Calculated properties

When unstrained Cu2Se4SnZn (tetragonal, I-4) is measured, the band gap is 1.0 eV. HISS gives stannite-type Cu2Se4SnZn (-2.4% uniaxial strain parallel to [110]) a computed band gap of 1.19 eV.
SevenNet-0 (machine-learned potential) predicts that AuCCrHf2 (space group P4/mmm) (at p = 4 GPa) has a V/N of 15.3 Å³/atom.